DFT results

## ordered Zn0.5Cd0.5Se (space group P3m1, trigonal), periodic 2/2 multilayer
r²SCAN results
density ρ: 5.419 g/cc
nearest-neighbor distance averaged over all atoms: 2.522 Å
a: 4.153 Å
cell parameter along the c axis: 13.78 Å
average distance d_avg from Cd to the 4 nearest atoms: 2.621 Å
average distance d_avg from Zn to the 4 nearest atoms: 2.498 Å